Calculated properties

Within DFT-PBEsol, VSi₄C₄Sn (space group Cm) is found to have a density of states within about 0.2 eV of the Fermi level of 0.258 states/eV per atom, a spin polarisation near the Fermi level of -74.45 % and a largest spin moment on one atom of 0.723 μB.
NbAlMo6 (space group P4/mmm) was studied in DFT (r2SCAN), where its density of states within about 0.2 eV of the Fermi level equals 0.824 states/eV per atom.
Within DFT-PBEsol, FePt₂Mn₆ (space group C2/m) (remark: not the ground state; doubtful) is found to have a density of states within about 0.2 eV of the Fermi level of 1.070 states/eV per atom, a spin polarisation near the Fermi level of 1.85 % and a largest spin moment on one atom of 1.816 μB.
Within DFT (LDA), Ta3Ti3Ir2 (space group R32) (on the lattice of Zr3Ti3Ir2) is found to have a density of states within about 0.2 eV of the Fermi level of 0.885 states/eV per atom.
Within DFT-PBEsol, Hf4Mn (space group Ibam) (-0.5% biaxial strain in the (001) plane) is found to have a density of states within about 0.2 eV of the Fermi level of 1.157 states/eV per atom, a spin polarisation near the Fermi level of -7.44 %, a largest spin moment on one atom of 0.595 μB, an energy relative to the unstrained cell of 0.514 meV/atom and a mean in-plane stress, positive in tension of -0.814 GPa.
Within DFT (LDA), Ca₂Li₄Zn₃Ga (space group P4̄m2) (in the Ca₂Au₄Zn₃Ga lattice) (remark: doubtful) is found to have a density of states within about 0.2 eV of the Fermi level of 0.534 states/eV per atom.
MgCd2SnO4 (space group Imm2) (at 20 GPa) was studied in vdW-DF-cx, where its density of states within about 0.2 eV of the Fermi level equals 0.141 states/eV per atom.
Within hybrid DFT (HSE06), Y₂W (space group I4/mmm) (under 2 GPa) is found to have a density of states within about 0.2 eV of the Fermi level of 1.242 states/eV per atom and a mean Fermi velocity of 3.744 10⁵ m/s.